rev-vdW-DF2 predicts that the band of the antisymmetric W-O stretch of O bonded to Mo and three W (one mode per cell) at the reacting site after the step MoO2Cl* → MoO2* + Cl* (earlier: MoO2Cl2 dissociates at its bond to Cl) on W(110) (clean) (lateral cell size 1.1 nm²) (remark: not checked against measurements; other bonds also changed, which the equation doesn't show; the product may have lower forms) has an infrared intensity (per cell, field normal to the surface) of 0.1 km/mol.